Calculated properties

- InBNP (#160), (11-20) face, 6.8-Å-thick slab: DFT-PBE mean NN distance 1.761 Å, film thickness measured between the outermost atomic centers 5.209 Å, shortest interatomic contact 1.404 Å